compound; method; remark; E_TS − E_IS, with the adsorbed reactant as initial state [eV]
CH3C(CH)OH(a) → CH2C(CH)OH(a) + H(a) on the Ru(10-11) facet; r2SCAN+rVV10//rev-vdW-DF2; the same calculation in rev-vdW-DF2 missed its lab check; 0.63
reaction Mo((CH3)3CN)2(CH3NCH2)(N(CH3)2)* → Mo((CH3)3CN)2(N(CH3)2)* + CH3NCH2* on Mo(111); r2SCAN+rVV10//rev-vdW-DF2; "the same calculation in rev-vdW-DF2 missed its lab check; the barrier may be too low, as DFT didn't follow the whole path"; 0.13